DFT results

[hybrid DFT (HSE06)] 4H-SiC, phosphorus–hydrogen defect pair (P_Si–H_i), 4H polytype, charge +1, spin 1/2, on the hexagonal site of Si, about C3v symmetry, nucleus: P with 1 H at 1.75 Å and 3 C at 1.77 Å, part of the defect and with the most spin (remark: this charge is never the stable one): net spin on the atom (in its Voronoi cell) = 0.408 electrons, net s spin on the atom (in its PAW sphere) = 0.025 electrons, net p spin on the atom (in its PAW sphere) = 0.281 electrons, net d spin on the atom (in its PAW sphere) = 0.009 electrons
[r2SCAN on HSE06 geometries] Si, substitutional tantalum atom, charge 0, spin 1/2, about D2d symmetry, nucleus: Ta with 4 Si at 2.51 Å, part of the defect and with the most spin: net spin on the atom (in its Voronoi cell) = 0.658 electrons